With r2SCAN shifted to the HSE06 gap, we obtain for AgPbF₄ [I4/mcm, #140] an ordinary refractive index at 589 nm of 2.14 and a refractive index n_c at 589 nm of 2.23.